Calculated properties

clean Si(001)-(2×1) surface, neutral Sn atom on Si's site, surface supercell of 2.36 nm² / r²SCAN+rVV10 / mean Sn-host bond distance (Sn in the 6th atomic layer) 2.53 Å / mean length of the Sn atom's bonds to the host (in the ninth atomic layer) 2.53 Å